Calculated properties

## rhombohedral Al5B2P2As5 (R3m, no. 160)
MACE-MPA-0 (machine-learned potential) results
remark: without LO-TO splitting
highest optical phonon frequency at Γ: 497 cm⁻¹

## rhombohedral LaCdPO (R-3m, no. 166)
r²SCAN results
volume: 20.4 Å^3/atom

## hexagonal Ga4SiC4 (P63mc, no. 186), (0001) biaxial strain, ε = -0.75%
HSE06 results
cell length a: 3.275 Å
c-axis lattice parameter: 22.73 Å
density: 5.585 g/cc
average distance from each atom to its closest neighbor: 1.959 Å
shortest center-to-vertex distance in the C coordination polyhedron: 1.882 Å
longest center-to-vertex distance in the C coordination polyhedron: 2.156 Å

## Co4NiPt4Cu (Cm), at 1.5 GPa
r²SCAN results
electronic density of states near the Fermi level (within about 0.2 eV): 0.812 states/eV per atom
near-EF spin polarization: -60.42 %
largest on-site spin moment: 2.143 μ_B

## CdMnTe2 (Cm), +1% biaxial strain in the (001) plane
r²SCAN results
conduction-band effective mass: 0.17 mₑ

## Ni4AgPdSn8 (C2/m), -2% biaxial strain in the (001) plane
r2SCAN+rVV10 results
volume: 18.8 Å^3/atom

## orthorhombic Al3B4N4P3 (Imm2, no. 44)
OFR2 results
theoretical band gap: 0.00 eV

## tetragonal Hf2TaRu (P4/mmm, no. 123)
MACE-MPA-0 (machine-learned potential) results
formation energy: -0.33 eV per atom

## ScInAlN3 (P3m1), +2.4% uniaxial strain along [0001], other dimensions held
r²SCAN results
average distance from each atom to its closest neighbor: 2.029 Å
shortest center-to-vertex distance in the In coordination polyhedron: 2.124 Å
longest center-to-vertex distance in the In coordination polyhedron: 2.240 Å

## cubic Ba2HgMoO6 (Fm-3m, no. 225)
vdW-DF3-opt1 results
remark: without LO-TO splitting
highest optical phonon frequency at Γ: 795 cm⁻¹

## cubic iron monoaluminide (FeAl) (Pm-3m, no. 221), uniaxially strained by +1% along [110]
r²SCAN results
magnetization M: 0.40 μB per atom

## orthorhombic CaCd (Pnma, no. 62)
MACE-MPA-0 (machine-learned potential) results
incompressibility: 27 GPa

## orthorhombic V2MoSi (Ama2, no. 40)
LDA results
remark: doubtful: it includes the strain energy of another functional's geometry
formation energy: -0.51 eV per atom

## SrCaAg2O4 (C2/c)
r²SCAN results
conduction-band effective mass: 0.38 mₑ

## tetragonal PdTa2O6 (P42/mnm, no. 136)
LAK results
remark: doubtful: it includes the strain energy of another functional's geometry
formation energy: -2.53 eV per atom

## triclinic CH8N4O4Te (P-1, no. 2), (100) biaxial strain, ε = +2%
RS-DDH results
theoretical band gap: 6.14 eV

## monoclinic Bi2Se2Te (Pm, no. 6)
GFN1-xTB (tight binding) results
shear modulus (VRH average): 17.16 GPa
polycrystalline Young's modulus (Hill): 45.87 GPa
Poisson's ratio (Hill): 0.337

## monoclinic HfNb2NiSi4 (Pm, no. 6)
PBEsol results
volume: 14.8 Å^3/atom

## tetragonal LiAgAlInS4 (I-4, no. 82)
HSE06 results
elastic modulus C33: 67.31 GPa
elastic modulus C44: 29.31 GPa
Poisson's ratio (Hill): 0.320
longitudinal sound speed in the polycrystalline material: 4.656 km/s
polycrystalline transverse sound velocity: 2.394 km/s
Debye temperature ΘD from the average sound velocity: 284.4 K

## CuAgIrBr6 (R3), +2.4% biaxial strain in the (0001) plane
optB88-vdW results
remark: doubtful: the smearing may have much effect on the result
magnetization M: 0.09 μB per atom

## cubic TiNbZn4 (F-43m, no. 216)
HSE06 results
electronic density of states near the Fermi level (within about 0.2 eV): 0.622 states/eV per atom

## rhombohedral Au2Al2C3 (R3m, no. 160), pressurized to 1.5 GPa
LDA results
electronic density of states near the Fermi level (within about 0.2 eV): 0.406 states/eV per atom

## orthorhombic IrCuAl2 (Cmme, no. 67)
PBEsol results
volume: 13.3 Å^3/atom

## tetragonal Ir2MnZn5 (I4/mmm, no. 139)
vdW-DF-C09 results
theoretical band gap: 0.00 eV